PBEsol gives one adsorbed Bi atom on an Ru(0001) substrate (no reaction with the surface) (remark: the same calculation in r2SCAN+rVV10 missed its lab check) a binding energy against the free atom (positive if bound) of 4.57 eV.